DFT results

## Cl diffusion along the coincident-site Cu(111)/Si₃N₄(0001) heterointerface (β-Si₃N₄), surface cell ratio 9:1, misorientation 0°, ε1 = -0.3% and ε2 = -0.3% in Si₃N₄
RPBE results
remark: the same calculation in r2SCAN missed its lab check; an idealized interface
segregation energy from its most stable site in bulk Cu (negative if bound): -1.78 eV

## Ti migration along the N-terminated Cu(111)/TiN(111) coincidence interface, surface cell ratio 4:3, misorientation 30°, ε1 = -2.4% and ε2 = -2.4% in TiN
RPBE results
remark: the same calculation in r2SCAN missed its lab check; an idealized interface
segregation energy from its most stable site in bulk Cu (negative if bound): -2.85 eV

## Zn diffusion along the coincidence interface of Cu(111) with O-terminated α-quartz SiO₂(0001), surface cell ratio 4:1, misorientation 0°, ε1 = 2.8% and ε2 = 2.8% in SiO₂
RPBE results
remark: the same calculation in r2SCAN missed its lab check; an idealized interface
segregation energy from its most stable site in bulk Cu (negative if bound): -0.14 eV

## Ti at the Σ = 19 (331)[11̄0] symmetric tilt boundary in face-centered cubic Cu, GB solute coverage = 0.9 atoms nm⁻²
DFT-r2SCAN results
remark: this method missed its lab check
segregation energy from its most stable site in bulk Cu (negative if bound) (most stable site): -0.36 eV